{"formula": "amorphous InGaZnO4 of low density (5.24 g/cm³)", "case": "O atom (bonded to 2 In and 2 Zn at 1.92 to 2.23 Å), defect-free, quenched sample 5", "xc": "r2SCAN with semicore states", "remark": "such values missed their lab check; a learned potential made the glass", "¹⁷O quadrupole coupling constant (C_Q) [MHz]": 1.63}
{"formula": "amorphous In-Ga mixed oxide with a molar In-to-Ga ratio of 3:1", "case": "O atom (bonded to 2 In and 1 Ga; 2.78 Å from the defect) at interstitial H (charge +1; as a hydroxyl; nearest metals In at 2.7 Å, In at 2.8 Å, In at 2.8 Å, Ga at 3.0 Å and In at 3.2 Å)", "xc": "r²SCAN", "remark": "such values missed their lab check; a learned potential made the glass; includes a lasting rearrangement of the glass", "¹⁷O quadrupole coupling constant (C_Q) [MHz]": 4.64, "asymmetry η_Q of the quadrupole coupling tensor": 0.57}
{"formula": "amorphous 2:1:3 indium-gallium-zinc oxide", "case": "O atom (bonded to 3 In and 1 Zn; 3.22 Å from the defect) at an O vacancy (charge 0; the missing O was bonded to 1 In and 2 Zn; nearest metals In at 1.2 Å, Zn at 2.3 Å, Zn at 2.4 Å, In at 3.0 Å and Zn at 3.1 Å)", "xc": "r²SCAN", "remark": "such values missed their lab check; a learned potential made the glass; includes a lasting rearrangement of the glass", "¹⁷O quadrupole coupling constant (C_Q) [MHz]": 2.72, "asymmetry η_Q of the quadrupole coupling tensor": 0.63}